r2SCAN-D4//ωB97X-D3(BJ) gives the gas-phase dissociation NbCl4(NEtMe) → NbCl4 + NEtMe (remark: not checked against measurements) a bond dissociation energy at 0 K of 2.47 eV.